When ZrO2 in P42/nmc (-1.2% uniaxial strain along [001]) is calculated with RPBE, the strain energy is 1.111 meV/atom and the tension-positive uniaxial stress is -2.747 GPa.